DFT results

With PBEsol on rescaled r2SCAN geometries, we obtain for a free-standing 0.56 nm diameter [110] nanowire of PtAl2 (Fm-3m) (6 atoms per repeat, as Al4Pt2) (remark: not checked against measurements; partly reconstructed from the ideal cut) a formation energy per atom relative to the parent bulk crystal at 0 K of 1.394 eV/atom and an excess energy per unit nominal surface area at 0 K of 1.83 J/m2.